Calculated properties

r²SCAN predicts that full-Heusler AlFeCo2 has a unit-cell edge length a of 5.659 Å. In experiments on it, a = 5.73 Å (298 K).
r²SCAN gives silver replacing cadmium in CdCuNaS2 [#156] (1 of 9 replaced) a unit-cell edge length a of 3.940 Å, a c lattice constant of 7.426 Å, an average of the 4 shortest interatomic distances from the doping site of 2.615 Å and a volumetric strain based on volume per atom of -0.272 %.
GGA-PBEsol gives zirconium replacing hafnium (3-fold site) in Hf8CN4 [#166] (1 of 32 replaced) a N(E) within ~0.4 eV of EF of 0.425 states/eV per atom.
DFT-LDA gives selenium replacing arsenic (next to 2 Cu and 2 Ge) in CuGe2As3 [#8] (1 of 15 replaced) a substitution energy E_sub of 0.00 eV.